Simulation summary

PBEsol run on MgSc₄PdCu₂ (R-3m), Pd-site In (In(Pd)), 1/4 substitution finished: substitution energy E_sub = 1.14 eV
TM run on V2Se (P4/nmm), Br substituting for Se, 1 in 8 (remark: doubtful: it includes the strain energy of another functional's geometry) finished: substitution energy E_sub = 0.93 eV
HSE06 run on WMoCu2Al8 (P312), In substituting for Al (next to 6 Al, 3 Cu and 3 W), 1 in 24 finished: substitution energy E_sub = 0.97 eV
SCAN+rVV10 run on Ti6VSb2 (P-62m), Pb substituting for Sb, 1 in 6 finished: substitution energy E_sub = 0.94 eV
MACE-MPA-0 (machine-learned potential) run on NaTlS₃ (Cm), S-site As (As(S)) (next to 2 S), 1/18 substitution finished: substitution energy E_sub = -0.09 eV
optPBE-vdW run on NbCu2Zn3 (P4/mmm), Cd substituting for Zn (14-fold site), 1 in 12 (remark: doubtful: it includes the strain energy of another functional's geometry) finished: substitution energy E_sub = 0.44 eV
PET-OMAD-S (machine-learned potential) run on ζ′-Au₅Sn, Au-site Hf (Hf(Au)) (next to 10 Au and 2 Sn), 1/20 substitution finished: substitution energy E_sub = -1.48 eV
r2SCAN+SOC run on Sr₂Ag₃ZnAl₄ (C222), Ag-site Mg (Mg(Ag)) (4-fold site), 1/9 substitution finished: substitution energy E_sub = 0.37 eV
HSE06 run on MgAl6HfN8 (C2/m), O substituting for N (site 2 of 4), 1 in 16 (remark: doubtful: it includes the strain energy of another functional's geometry) finished: substitution energy E_sub = -1.81 eV
r2SCAN+SOC run on Ti₃Ta₄SiC₄ (P3m1), Ta-site Nb (Nb(Ta)) (site 1 of 4), 1/16 substitution (remark: doubtful: it includes the strain energy of another functional's geometry) finished: substitution energy E_sub = 0.05 eV
HSE06 run on Cu2InBi2Se2O4 (I4/mmm), W substituting for Bi, 1 in 8 (remark: doubtful: it includes the strain energy of another functional's geometry) finished: substitution energy E_sub = -1.16 eV
BEEF-vdW run on RbICl (P-1), Rb-site Cs (Cs(Rb)), 1/10 substitution (remark: doubtful: it includes the strain energy of another functional's geometry) finished: substitution energy E_sub = -0.07 eV